Crystal, System, Method, Remark, Valence band maximum at the Γ point with respect to the top-surface vacuum level [eV], "Layer-resolved VBM weight (layer 1, numbered bottom to top) [%]", "Layer-resolved VBM weight (layer 2, numbered bottom to top) [%]", CBM at M vs. vacuum (top surface) [eV], Contribution of layer 1 from the bottom to the conduction band minimum [%], Contribution of layer 2 from the bottom to the conduction band minimum [%]
"two-layer HfSSe on SnS₂ heterostructure in the AbC AcB stacking, with S-Hf-Se sequence from the bottom in the top layer", "atomic planes listed from the bottom, A/B/C for anions, layers strained to share one in-plane unit cell", HSE06 on r2SCAN+rVV10 geometries, not checked against measurements, -6.328, 0.00, 100, -5.055, 59, 41